First-principles data

In-Ga-O in the amorphous phase (In:Ga at. ratio 1:2), O atom (bonded to 1 In and 2 Ga; 3.52 Å from the defect) at an O vacancy with one H 2.3 Å away (charge -1; as H on metal; the missing O was bonded to 1 In and 3 Ga; the metals nearest to the vacant site are Ga at 1.6 Å, Ga at 1.7 Å, Ga at 2.3 Å, In at 2.7 Å and Ga at 3.3 Å) / r2SCAN (remark: not checked against measurements; a learned potential made the glass; metals trap two of the electrons, and in HSE06 such forms are almost never as stable as charge +1; without the cell's charged background, about 0.2 eV higher per unit of positive charge; with the core hole its sign may differ) / initial-state ΔBE(O 1s) vs. the O mean in the defect-free film: -0.16 eV / defect-induced initial-state shift in the O 1s binding energy of the same atom: -0.55 eV
In-Ga-O in the amorphous phase (In:Ga at. ratio 1:1), O atom (bonded to 3 Ga; 2.60 Å from the defect) at interstitial H (charge -1; as a hydroxyl; nearest metals In at 2.4 Å, Ga at 2.4 Å, Ga at 2.5 Å, Ga at 2.8 Å and Ga at 3.1 Å) / HSE06 on r2SCAN geometries (remark: such values missed their lab check; a learned potential made the glass; it may ionize in a larger cell; metals trap two of the electrons, and in HSE06 such forms are almost never as stable as charge +1) / oxygen-17 quadrupolar coupling C_Q: 6.22 MHz
Ir(111) with a quarter monolayer of O adsorbed at fcc hollows in a (2×2) pattern, surface Ir atom (bonded to O and 9 Ir, and to C of the adsorbate; 1.0 Å below the adsorbate-free surface's top heavy atom) beside intact adsorbed CoCp(CO)2, areal coverage of 0.98 per square nanometer / PBEsol ΔSCF on r2SCAN+rVV10 geometries (remark: its lab check passed, but had no case like this; at best metastable, as a reacted form is lower; a bond of the surface opens) / Ir 4f7/2 core-level binding energy relative to E_F (calibrated against one experimental peak): 61.04 eV / Ir 4f7/2 BE shift from the substrate signal: 0.23 eV
pristine CoSi₂(111) terminated by a complete Si–Co–Si triple layer, surface Si atom (bonded to 3 Co and 2 Si, and to I and Ti of the adsorbate; level with the adsorbate-free surface's top heavy atom; one of 2 alike) beside intact adsorbed TiI4, areal coverage of 0.91 per square nanometer / RPBE ΔSCF on r2SCAN+rVV10 geometries (remark: its lab check passed, but had no case like this; partly dissociated, with a bond stretched by over 18%; at best metastable, as a reacted form is lower) / Si 2p3/2 core-level binding energy relative to E_F (calibrated against one experimental peak): 99.22 eV / Si 2p3/2 BE shift from the substrate signal: -0.28 eV
bond-breaking step CH₃CH₂I* → CH₃CHI* + hydrogen adatom on rhodium (111) with a preadsorbed CO density of 9.9 nm⁻², surface cell area 1.01 nm² / r2SCAN+rVV10//rev-vdW-DF2 (remark: not checked against measurements; the layer rearranges into a higher form than its reference, and a lower one may exist; an adsorbed state may be short-lived; the slab's lower magnetic state isn't used) / ΔE_r (each adsorbed species calculated separately): 0.66 eV
gas-phase oxygen transfer IrCp + N2O → IrOCp + N2 / PW6B95-D3(BJ)//ωB97X-D3(BJ) (remark: the same calculation in ωB97M-V missed its lab check on transition metals' reaction enthalpies; strong spin-orbit coupling is left out) / molar reaction enthalpy Δ_rH at T = 298 K: -466.4 kJ/mol
rhombohedral Bi2Te3 (space group R-3m), Sb on Te's site, on the 6c site with 3 Bi + 2 Te neighbours at a mean 3.36 Å / DD-RSH-CAM + a hydrogenic model with r2SCAN's band mass (remark: spin-orbit coupling matters here, and is left out; this method missed its lab check) / (0/-) CTL above the VBM: 0.00 eV / (0/-) CTL below the CBM: 0.70 eV
the aqueous cleavage of the Ge-Ge bond of GeH2(GeH3)-GeH3 (a cluster model of germanium) by HF2⁻, 6 further explicit waters, etchant at 1 mol/L, direct path with no adduct / ωB97M-V/SMD//B3LYP-D4 (remark: this method missed its lab check; rough, as its top isn't a saddle; ωB97M-V's barriers for Ge and SiGe are far above those from measured etch rates) / Δ‡G at 25 °C (greatest increase from the reactants or any preceding local minimum): 153.0 kJ/mol / log10 of the Eyring rate constant per bond (s⁻¹) at 25 °C and 1 M etchant: -14.0 / log10 of the bimolecular Eyring rate constant per bond (L mol⁻¹ s⁻¹, 25 °C, dilute limit): -14.0
gas-phase dissociation YCp2Br⁺ → YCp2⁺ + Br / ωB97M-V//ωB97X-D3(BJ) (remark: not checked against measurements) / dissociation energy D_0: 1.42 eV
Co(tmeda)Cl2 adsorbed on Co/Si-terminated CoSi(100) precovered with 10.2 H per nm², 1.56 nm² cell, tmeda: tetramethylethylenediamine / rev-vdW-DF2 / shortest Co–Si bond length between adsorbate and surface: 2.20 Å / shortest bond between an Co atom of the adsorbate and an Co atom of the surface: 2.60 Å / shortest N–Co bond length between adsorbate and surface: 2.29 Å / shortest Cl–Co bond length between adsorbate and surface: 2.23 Å / maximum C-N bond length within the adsorbate: 1.49 Å / adsorbate C–C bond length: 1.52 Å
NH-terminated TiN(111) (1 ML of NH on the sites of the next N layer), N atom (in F2HN, which has no bond to the surface; bonded to H and 2 F; donating an H bond to N) of reacted NF3 (split into F2HN (with H from the slab, with no bond to the surface) and F (on Ti)), areal coverage of 1.08 per square nanometer / PBEsol ΔSCF on r2SCAN+rVV10 geometries (remark: not checked against measurements; an idealized termination; other products may be lower; a charge-transfer final state, so the main line may lie higher) / XPS chemical shift of N 1s vs. N bonded to 3 F in NF₃(g) (adsorbate-free surface work function added): -9.30 eV
amorphous phase of GeS₂, one N2 molecule, at one cell's bottleneck, in a ring of 9 Ge and 9 S atoms, centred 2.42 Å from the nearest atom of the undisturbed glass, closest contact N to S 3.11 Å / transition-state theory on r2SCAN+rVV10 (remark: not checked against measurements; a learned potential made the glass; the energy may include a settling of the glass; uncertain by an order of magnitude or more; a real film may be far more permeable) / log10 of that cell's dilute-gas permeability in mol/(m s Pa) at 25 °C: -20.0 / log10 of that cell's dilute-gas permeability in mol/(m s Pa) at 200 °C: -17.8 / log10 of that cell's dilute-gas permeability in mol/(m s Pa) at 400 °C: -16.7
WN (space group Pm-3m, #221), interstitial chromium diffusion / optB86b-vdW on r2SCAN geometries / Cr magnetic moment at the saddle point: 1.39 Bohr magnetons
reaction Hf(CH3)(NH2)Cp2* + H* → Hf(NH2)Cp2* + CH4* on Hf/N-terminated HfN(100) / rev-vdW-DF2 (remark: this method missed its lab check) / ΔE‡ from the separately adsorbed reactants: 1.82 eV
a-In–Ga–Zn–O with cation ratio In:Ga:Zn = 3:1:1, O atom (bonded to 2 In, 1 Ga and 1 Zn; 3.65 Å from the defect) at interstitial H (charge +1; as a hydroxyl; nearest metals In at 2.6 Å, In at 2.6 Å, In at 2.6 Å, Ga at 2.7 Å and In at 2.8 Å) / r2SCAN (remark: not checked against measurements; a learned potential made the glass; includes a lasting rearrangement of the glass; without the cell's charged background, about 0.2 eV higher per unit of positive charge; with the core hole its sign may differ) / initial-state ΔBE(O 1s) vs. the O mean in the defect-free film: 0.10 eV / defect-induced initial-state shift in the O 1s binding energy of the same atom: -0.19 eV
Si-doped In₂O₃ (Ia-3, 4.8×10²⁰ cm⁻³, 1.56% of In sites substituted), neutral dopant in a periodic supercell, site coordinated by 6 O, undoped r2SCAN lattice parameters, site symmetry -3, without SOC / LAK on r2SCAN geometries (remark: the same calculation in HSE06 missed its lab check; another form is close in energy, and other methods may prefer it) / calculated Δ(E_C − E_V) of the pristine host with the same density n of jellium-compensated electrons: -0.002 eV / shift of the absorption edge to higher energy in the dopant-free host with the same number of extra electrons in jellium: 0.820 eV / electron optical effective mass (undoped host, same electron concentration, jellium background): 0.334 m_e / unscreened plasma energy E_p of the undoped host with an equal conduction-electron density on a uniform positive background: 1.40 eV
monolayer SnTe in the SnS structure, +2% strain in the ZZ direction, AC lattice constant fixed, relaxed from a polar geometry / PBEsol with spin-orbit coupling (remark: not checked against measurements; it has no polar well) / calculated bandgap energy: 0.35 eV
rock salt GaN with Be on 25% of the cation sites and Si on 25% of the cation sites, stress-free, one quasi-random Ga24Be12Si12N48 cell / HSE06 on r2SCAN+rVV10 geometries (remark: the same calculation in r2SCAN+rVV10 missed its lab check) / energy relative to the wurtzite-type (B4) structure: 870.1 meV per formula unit
aqueous conversion of [Sr(C2H7O7P2)(H2O)7]⁺ (capped square antiprismatic, singlet, ligand bound by 2 phosphoryl O, protonated at alcohol O and phosphoryl O ×3) to [Sr(C2H7O7P2)(H2O)4]⁺ (pentagonal bipyramidal, singlet, ligand bound by 1 alcohol OH and 2 phosphoryl O, protonated at coordinated alcohol O and phosphoryl O ×3), balanced by liquid water; ligand, in any protonation state: 1-hydroxyethane-1,1-diphosphonate / LC-ωPBE-D3(BJ)/SMD//B3LYP-D4 with no outer waters (remark: not checked against measurements) / standard Gibbs free energy change at 25 °C: -28.6 kJ/mol
polar orthorhombic (Pca21) ZrO2 with Ba on 6.25% of the cation sites and compensating vacancies on 3.12% of the O sites, clamped to the polar phase's (111) plane at 0% biaxial strain, in its own lowest orientation, one quasi-random Zr30Ba2O62 cell / r2SCAN+rVV10 (remark: not checked against measurements) / pseudocubic short-axis length: 5.053 Å / pseudocubic lattice parameter b_pc, with a_pc ≤ b_pc ≤ c_pc: 5.141 Å / max(a_pc, b_pc, c_pc): 5.317 Å
a-In–Ga–Zn–O with cation ratio In:Ga:Zn = 5:1:6, Zn atom (with a share of the trapped electrons; neighbours O at 1.95, 1.96 and 2.05 Å; nearest metal Ga at 2.65 Å; 1.91 Å from the defect) at an O vacancy holding one H (charge -1; as H on metal; the missing O was bonded to 1 In, 1 Ga and 2 Zn; nearest metals Ga at 1.5 Å, Zn at 1.9 Å, In at 2.0 Å, Zn at 2.7 Å and Zn at 2.8 Å) / LAK ΔSCF on r2SCAN geometries (remark: not checked against measurements; a learned potential made the glass; it may ionize in a larger cell; metals trap two of the electrons, and in HSE06 such forms are almost never as stable as charge +1; without the cell's charged background, about 0.2 eV higher per unit of positive charge) / Zn 2p binding energy relative to the average for zinc in the defect-free film: 0.25 eV
MFM capacitor at 0 V (ferroelectric: Pca21 Hf₀.₅Zr₀.₅O₂ (111), both electrodes: Pt (111)), 6 cation planes thick, ordered alloy, fcc Pt strained to fit the film, abrupt single-domain model, polarization counted from cubic fluorite, with 1/2 O added and 1/2 H added for each outermost cation at its top interface / PBEsol on r2SCAN+rVV10 geometries (remark: not checked against measurements; an electrode reconstructed) / shift in the average of the top and bottom electron barriers on switching the polarization from down to up: 0.00 eV / energy per unit area for upward polarization relative to downward: -0.21 J m⁻²
In₂O₃ (amorphous), O atom (bonded to 4 In; 3.07 Å from the defect) at an O vacancy with one H 3.3 Å away (charge -1; as H on metal; the missing O was bonded to 3 In; the metals nearest to the vacant site are In at 1.4 Å, In at 1.9 Å, In at 2.3 Å, In at 3.1 Å and In at 3.8 Å) / HSE06 on r2SCAN geometries (remark: such values missed their lab check; a learned potential made the glass; metals trap two of the electrons, and in HSE06 such forms are almost never as stable as charge +1) / oxygen-17 quadrupolar coupling C_Q: 2.96 MHz
single H₂S molecule on free-standing monolayer hexagonal BN with a ten-atom hole made of two fused rings, each of the 8 atoms at its rim capped by one H, weakly bound in the physisorption well above the upper face, relaxed defect asymmetric between its faces / HSE06-D3(BJ) on r2SCAN+rVV10 geometries / calculated gap between the highest occupied and lowest unoccupied states at Γ for a sheet supercell of 94 atoms: 5.55 eV